Crystal, System, Theory, Remark, Result
bare Co(0001), "ordered monolayer of the thiol C11H22S (R-SH → RS* + ½ H2, R = undec-10-enyl), 3.81 molecules per nm², 1 per cell", rev-vdW-DF2, not checked against measurements, "reaction energy per molecule (from the uncoated surface and the gas, negative if favourable) -2.55 eV; reaction energy per area (from the uncoated surface and the gas, negative if favourable) -9.7 eV/nm²; work function of the uncoated surface 5.22 eV"
clean θ-TaN(0001) (Ta-terminated), "ordered monolayer of the thiol C10H5F17S (R-SH → RS* + ½ H2, R = 1H,1H,2H,2H-perfluorodecyl), grafting density 2.69 molecules/nm², 1 per simulation cell", BEEF-vdW on rev-vdW-DF2 geometries, "not checked against measurements; the uncoated surface has a lower, rebuilt form", "reaction energy per molecule (from the uncoated surface and the gas, negative if favourable) -3.35 eV"
bare RuAl(110) surface, "ordered monolayer of the phosphonic acid C6H7O3P (R-PO(OH)2 → RPO3H* + ½ H2, R = phenyl), grafting density 3.19 molecules/nm², 2 per simulation cell", rev-vdW-DF2, "not checked against measurements; r2SCAN+rVV10's magnetism here may be an artefact; a ring has leant over, and binds through its carbons", "reaction energy per molecule (from the uncoated surface and the gas, negative if favourable) -2.48 eV; reaction energy per area (from the uncoated surface and the gas, negative if favourable) -7.9 eV/nm²"
adsorbate-free rutile-type TiO2(110), "ordered monolayer of the thiol C7H8S (R-SH → RS* + H*, R = benzyl, H* on a surface anion), grafting density 5.23 molecules/nm², 2 per simulation cell", r²SCAN+rVV10 on rev-vdW-DF2 geometries, "not checked against measurements; sensitive to the slab's thickness; not every molecule is bonded to the surface; protons moved, so the layer isn't quite the equation's product", "reaction energy per molecule (from the uncoated surface and the gas, negative if favourable) -1.06 eV"
bare β-Ga2O3(010), "ordered monolayer of the thiol C4H10S (R-SH → RS* + H*, R = butyl, H* on a surface anion), 2.91 molecules per nm², 2 per cell", rev-vdW-DF2, "not checked against measurements; the uncoated surface has a lower, rebuilt form", "reaction energy per molecule (from the uncoated surface and the gas, negative if favourable) -2.56 eV; reaction energy per area (from the uncoated surface and the gas, negative if favourable) -7.4 eV/nm²"
"hydroxylated rutile SnO2(110), with 4.7 terminal OH and 4.7 bridging OH per nm²", "ordered monolayer of the aminosilane C22H49NSi (O-H* + R-SiMe2(NMe2) → O-SiMe2R* + HNMe2, R = octadecyl), grafting density 3.11 molecules/nm², 2 per simulation cell", rev-vdW-DF2, not checked against measurements; sensitive to the slab's thickness, "reaction energy per molecule (from the uncoated surface and the gas, negative if favourable) -1.62 eV; reaction energy per area (from the uncoated surface and the gas, negative if favourable) -5.0 eV/nm²"
"bare WC(0001), ending in W", "ordered monolayer of the amine C18H39N (R-NH2 → RNH2*, R = octadecyl), grafting density 5.47 molecules/nm², 2 per simulation cell", r²SCAN+rVV10 on rev-vdW-DF2 geometries, not checked against measurements, "reaction energy per molecule (from the uncoated surface and the gas, negative if favourable) -2.53 eV; work function of the uncoated surface 5.15 eV"
pristine (111) facet of Ag, "ordered monolayer of the phosphonic acid C11H23O3P (R-PO(OH)2 → RPO3H* + ½ H2, R = undec-10-enyl), grafting density 3.97 molecules/nm², 2 per simulation cell", rev-vdW-DF2, not checked against measurements, "reaction energy per molecule (from the uncoated surface and the gas, negative if favourable) -1.93 eV; reaction energy per area (from the uncoated surface and the gas, negative if favourable) -7.6 eV/nm²; work function of the uncoated surface 4.80 eV"
pristine (111) facet of Pt, "ordered monolayer of the sulfonic acid C10H5F17O3S (R-SO3H → RSO3* + ½ H2, R = 1H,1H,2H,2H-perfluorodecyl), grafting density 3 molecules/nm², 1 per simulation cell", rev-vdW-DF2, not checked against measurements, "reaction energy per molecule (from the uncoated surface and the gas, negative if favourable) -1.03 eV; reaction energy per area (from the uncoated surface and the gas, negative if favourable) -3.1 eV/nm²; work function of the uncoated surface 5.98 eV"
"Ge(111), with one H on each top Ge atom", "ordered monolayer of the alkene C6H12 (Ge-H* + R-CH=CH2 → Ge-CH2CH2R*, R = butyl), 4.81 molecules per nm², 2 per cell", BEEF-vdW on rev-vdW-DF2 geometries, not checked against measurements, "reaction energy per molecule (from the uncoated surface and the gas, negative if favourable) -1.28 eV"
"bare CoSi2(111), ending in a Si-Co-Si trilayer", "ordered monolayer of the phosphonic acid C18H39O3P (R-PO(OH)2 → RPO3H* + ½ H2, R = octadecyl), grafting density 3.28 molecules/nm², 2 per simulation cell", rev-vdW-DF2, not checked against measurements, "reaction energy per molecule (from the uncoated surface and the gas, negative if favourable) -3.32 eV; reaction energy per area (from the uncoated surface and the gas, negative if favourable) -10.9 eV/nm²; work function of the uncoated surface 5.32 eV"
bare monoclinic ZrO2(-111), "ordered monolayer of the phosphonic acid C11H25O4P (R-PO(OH)2 → RPO3H* + H*, R = 11-hydroxyundecyl, H* on a surface anion), 2.25 molecules per nm², 1 per cell", rev-vdW-DF2, "not checked against measurements; protons moved, so the layer isn't quite the equation's product", "reaction energy per molecule (from the uncoated surface and the gas, negative if favourable) -4.13 eV; reaction energy per area (from the uncoated surface and the gas, negative if favourable) -9.3 eV/nm²"